* Mn5Pt (space group Cmmm): DFT (LDA) total magnetic moment per atom 0.00 μB per atom
* monoclinic IrLaBa2O6 (space group No. 12): vdW-DF-cx total magnetic moment per atom 0.19 μB per atom
* monoclinic Ti4VNbSi2C8 (space group No. 6): DFT-HSE06 calculated E_gap 0.00 eV
* MnAu2Ga (space group Fm-3m): MACE-MPA-0 (machine-learned potential) lowest zone-center optical phonon frequency (negative if imaginary) 76.05 cm^-1